Calculated properties

At the r2SCAN+rVV10 level, the reaction N-H* + SiH3Cl → N-SiH3* + HCl on amorphous Si₂N₂O surface terminated with 1.7 NH₂, 3.4 OH and 3.4 NH groups per nm² (surface cell area 1.18 nm²) (remark: this method missed its lab check on barriers; its edge-sharing tetrahedra may be unusually reactive; one patch of a glass that a learned potential made; the saddle may be that of another motion; the slab has a lower form) shows an activation barrier (from the adsorbed state) of 0.61 eV and a transition-state energy (relative to the separated reactants) of 0.16 eV.